Computed values

A substitutional Ca impurity at the Ga site complexed with a substitutional Mn impurity at the Ga site (CaGa–MnGa) in gallium mononitride (charge -1, spin 2, about Cs symmetry, nucleus: Ga with 4 N at 1.94 to 1.95 Å, 3.14 Å from the atom with the most spin, mean of 2 alike) was studied in HSE06 hybrid DFT, where its ⁶⁹Ga quadrupolar coupling constant C_Q equals -4.26 MHz, its asymmetry parameter of the electric-field-gradient (EFG) tensor equals 0.69, its local spin population from Voronoi analysis equals 0.009 electrons, its s-projected spin magnetization within the atom's PAW sphere equals 0.003 electrons, its integrated p spin density inside the atomic PAW sphere equals 0.004 electrons and its N_d↑ − N_d↓ in the atom's PAW sphere equals 0.002 electrons.